Crystal, Symmetry, Method, E_f [eV per atom]
CaTc₂P₂, I4/mmm, r2SCAN meta-GGA, -0.86
K2Pd(CN)4, P-1, HSE06 hybrid DFT, -0.15
TeOF₂, P2₁2₁2₁, r2SCAN+rVV10, -1.84
ordered K₀.₅Li₀.₅Br, R-3m, r2SCAN+rVV10, -1.81
Sc₂MgGaC, P4/mmm, r2SCAN meta-GGA, -0.50
Li₃Au₂Tl, P4/mmm, r2SCAN meta-GGA, -0.43
YNi₂RhPt₂, Cmmm, r2SCAN meta-GGA, -0.56
Li₂Ti₄N₅, C2/m, r2SCAN meta-GGA, -1.51